Calculated properties

[PBE+D4] AlGaNAs in P3m1, Ga_Al^0, 36-atom cell, from the pure elements (remark: doubtful: it includes the strain energy of another functional's geometry): defect formation energy = 0.7 eV
[PBE] ZrZn4P2As2 in P4/mmm, As_Zn^0, 36-atom cell, from the pure elements: defect formation energy = 1.8 eV
[PBEsol] Sc4InN5 in R-3m, neutral N vacancy (site 2 of 3), 30-atom cell, from the pure elements: defect formation energy = 3.6 eV
[r2SCAN] zinc telluride, V_Te^0, 32-atom cell, Te-rich (remark: doubtful: it includes the strain energy of another functional's geometry): defect formation energy = 3.4 eV
[PBEsol] Li3NaS2 in Fd-3m, O_i^0, 24-atom cell, from the pure elements (remark: doubtful: it includes the strain energy of another functional's geometry): defect formation energy = 0.5 eV
[SevenNet-l3i5 (machine-learned potential)] wurtzite-derived magnesium germanium nitride, V_N^0 (site 2 of 2), 32-atom cell, from the pure elements: defect formation energy = 2.9 eV
[r2SCAN] ZrHf2S3Se3, S_Se^0 (next to 1 Hf and 2 Zr) in a sheet, 27-atom cell, from the pure elements (remark: doubtful: it includes the strain energy of another functional's geometry): defect formation energy = -0.4 eV
[MACE-MPA-0 (machine-learned potential)] Pd3Ca2Ge in R-3m, Pd_Ge^0, 24-atom cell, from the pure elements: defect formation energy = 0.3 eV
[SevenNet-0 (machine-learned potential)] Ti2CaBaO6 in Amm2, V_Ti^0, 30-atom cell, from the pure elements: defect formation energy = 11.6 eV
[PBEsol] α-gallium oxide in R-3c, V_O^0, 40-atom cell, Ga-rich (remark: doubtful: it includes the strain energy of another functional's geometry): defect formation energy = 1.4 eV
[MACE-MPA-0 (machine-learned potential)] GaInCu2O4 in P-3m1, In_i^0, 32-atom cell, from the pure elements: defect formation energy = 3.0 eV
[r2SCAN] Zn2SeS in P-4m2, S_Se^0, 32-atom cell, from the pure elements: defect formation energy = -0.3 eV